Computed values

We ran HSE12s on tetragonal InCd₂NaSe₄ in No. 121 and found that its calculated electronic band gap is 2.02 eV.
We ran HSE06 on BaNi2Sb2 in I4/mmm and found that its calculated electronic band gap is 0.00 eV.
We ran HSE06 on cubic CoUBa₂O₆ in No. 225 (remark: doubtful) and found that its calculated electronic band gap is 0.00 eV.
We ran GW (G0W0 from r2SCAN) on triclinic GaHgCl₄ in No. 2 (-1.2% uniaxial strain along [100]) and found that its calculated electronic band gap is 5.17 eV.
We ran r2SCANh on Sr2NF in Fd-3m and found that its calculated electronic band gap is 2.37 eV.
When MgSiO₃ post-perovskite in No. 63 (at 3 GPa) is calculated with TASK, the calculated electronic band gap is 7.77 eV. When MgSiO3 (enstatite, Pbca) at ambient pressure is measured, the band gap is 8.8 eV (300 K, normal-incidence specular reflectance).
When Co4Fe3Ni in P-4m2 (at 12 GPa) is calculated with PBEsol, the calculated electronic band gap is 0.00 eV.
We ran DD-r2SCANH on PbZnTe2 in R3m and found that its calculated electronic band gap is 1.36 eV.
We ran HSE06+D3 on orthorhombic CIP in No. 59 and found that its calculated electronic band gap is 3.62 eV.
We ran r²SCAN on orthorhombic HgCu₂SiO₄ in No. 31 (-2.25% uniaxial strain along [010], other dimensions held) and found that its calculated electronic band gap is 0.00 eV.
We ran LDA on trigonal In₅CuPd₄ in No. 156 (+1% biaxial strain in the (0001) plane) and found that its calculated electronic band gap is 0.00 eV.
When epsilon-Bi2O3 in Pccn (+1% uniaxial strain along [100]) is calculated with evGW0@PBEsol, the calculated electronic band gap is 3.20 eV. In experiments on unstrained Bi2O3 (phase not stated), the band gap is 2.8 eV (300 K, direct).
We ran LAK on tetragonal SiSeS in No. 127 and found that its calculated electronic band gap is 0.00 eV.
We ran HSE12s on monoclinic Sn₃GaAg₂Ca₂ in No. 8 (at 0.5 GPa) and found that its calculated electronic band gap is 0.00 eV.
We ran AM05 on orthorhombic MoTi₂Ge₆ in No. 21 and found that its calculated electronic band gap is 0.00 eV.
We ran r²SCAN on orthorhombic AlPt₂Ca₂ in No. 71 (-1.5% uniaxial strain along [001]) and found that its calculated electronic band gap is 0.00 eV.
We ran HSE06 on Mg4PdPt2 in R-3m and found that its calculated electronic band gap is 0.00 eV.
When cubic TlNp₃ in No. 221 is calculated with HSE06, the calculated electronic band gap is 0.00 eV.
We ran CAM-B3LYP on tetragonal TaK₂SBr₅ in No. 107 and found that its calculated electronic band gap is 5.70 eV.
When monoclinic Au₃Cu₅Co₂Fe₂ in No. 8 (on the lattice of Fe2Co2Ni5Au3) is calculated with HSE06, the calculated electronic band gap is 0.00 eV.
When tetragonal Pd₂PtFeMn₂ in No. 99 is calculated with r2SCAN+rVV10 (remark: not the ground state), the calculated electronic band gap is 0.00 eV.
When Y4Ag2ZnGa in R-3m is calculated with PBEsol, the calculated electronic band gap is 0.00 eV.
We ran PBE0@PBE on orthorhombic BiSBr in No. 62 (on the lattice of BiSI) and found that its calculated electronic band gap is 3.39 eV. As measured, unstrained BiSBr (Pnma) has an optical gap of 1.96 eV (optical absorption).
We ran LDA on rhombohedral AgIr₂LiO₆ in No. 146 and found that its calculated electronic band gap is 0.00 eV.